Ga3PAsSb (space group P3m1), neutral P_Ga (next to 1 P and 3 Sb), 24-atom cell | r2SCAN | theoretical gap between filled and empty levels 0.000 eV
Li2Zn2PAs(11-20) (space group R3m), 4.1 Å film | HSE06 | theoretical smallest direct gap 2.268 eV
TaNbO5(100) (space group Pmn2_1), 9.6 Å film | HSE06@PBE | theoretical smallest direct gap 4.238 eV
ScInN2 (space group R-3m), Ti_In, under +1.6% of biaxial strain in the (0001) plane ({111} on the underlying cubic axes), 14.3% Ti | HSE06 | theoretical widest gap near the Fermi level 2.007 eV | theoretical gap between filled and empty levels 0.000 eV
CsCrAs2Te7 (space group C2) | LDA | net magnetic moment 0.3 μB/atom
VSe, (11-20) film, about 7 Å thick, with P for the outermost Se | PBEsol | density of states within about 0.4 eV of the Fermi level 1.103 states/eV per atom | spin polarisation near the Fermi level 49.38 % | largest spin moment on one atom 1.379 μB
GeSiO4(100) (space group P2_1), 8.8 Å film | PBE | electron affinity 4.3 eV
FeCoNi(010) (space group Imm2), 7.0 Å film | MEAM (force field) | surface energy 2.2 J/m2
WMoS4 (space group P-6m2), Cl_S (next to 3 W), 1 in 16 | r2SCAN+rVV10 (remark: doubtful) | net spin moment of the cell 0.139 μB | largest spin moment on one atom 0.040 μB
InGaSeTe (space group Cm), sheet, 2 layers | PET-OMat-S+D3(BJ) (machine-learned potential) | cleavage energy 0.3 J/m2
Mo2S3Se (space group C2/m), sheet, 1 layer | PBE+D3(BJ) (remark: doubtful) | electron affinity 4.3 eV
Pb2SeTe(11-20) (space group R-3m), 9.0 Å film | PBE | mean distance to the nearest neighbour 2.936 Å | distance between the film's outermost nuclei 7.152 Å | shortest distance between two atoms 2.881 Å
BaSrZr2O6 (space group Imm2) | LDA (remark: doubtful: it includes the strain energy of another functional's geometry) | formation energy -3.7 eV/atom
LaBN2 (space group P-1), O_N (site 5 of 6), 1 in 12 | SevenNet-l3i5+D3(BJ) (machine-learned potential) | substitution energy -2.9 eV
Al4P3As (space group Pm) | LDA | shear modulus (Hill average) 45.92 GPa | Young's modulus (Hill average) 116.7 GPa | Poisson's ratio (Hill average) 0.271 | Vickers hardness (empirical estimate) 6.934 GPa
SrCaTi2O6 (space group I-42m) | HSEsol | theoretical widest gap near the Fermi level 3.578 eV | theoretical gap between filled and empty levels 3.578 eV
wurtzite GaAs(11-20), 6.0 Å film | PBE+D4 | electron affinity 4.3 eV; vs lab value: GaAs (F-43m): electron affinity = 4.07 eV (p-type)
Ni3Cu2Al5(110) (space group P4/mmm), 4.1 Å film | WC (remark: doubtful: it includes the strain energy of another functional's geometry) | surface energy 1.8 J/m2
In2Al2N3P(010) (space group Cm), 8.8 Å film | HSE06 | electron affinity 4.0 eV
GaVC2 (space group P1), Hg_Ga (site 5 of 5), 1 in 10 | LDA (remark: doubtful: it includes the strain energy of another functional's geometry) | substitution energy 2.8 eV
3R-MoSSe (space group R3m), sheet, 1 layer | rev-vdW-DF2 | cleavage energy 0.5 J/m2
CdSiN2 (space group R3m), (11-20) surface, 6.3 Å film | WC (remark: doubtful: it includes the strain energy of another functional's geometry) | surface energy 0.7 J/m2
B2 ScAg(110), 7.2 Å film | PBE | work function 3.5 eV
orthorhombic NiGe(100), 5.3 Å film | LDA | work function 4.7 eV
MnP-type NiSi (space group Pnma), (001) surface, 5.6 Å film | PBEsol | work function 4.4 eV; vs lab value: NiSi (Pnma): work function = 4.82 eV
ReCoSi2 (space group P21), (001) surface, 14.0 Å film | LDA (remark: doubtful: it includes the strain energy of another functional's geometry) | surface energy 3.0 J/m2
GeSe2 (space group I-42d), neutral O_i, 24-atom cell | PBE | largest shift of a host atom 0.660 Å
MnVO4(100) (space group Cmmm), 9.4 Å film | RPBE | net magnetic moment 0.7 μB/atom
BiSbSeTe2 (space group R3m), sheet, 2 layers | PBE+D3 | theoretical smallest direct gap 0.538 eV
Si3C (space group R3m) | LDA | density of states within about 0.2 eV of the Fermi level 0.189 states/eV per atom | mean Fermi velocity 6.450 10⁵ m/s
NbGa3 (space group Fmmm) | r2SCAN | density of states within about 0.4 eV of the Fermi level 0.166 states/eV per atom
CdCoCl4 (space group C2/m), sheet, 2 layers | rev-vdW-DF2 | electron affinity 6.3 eV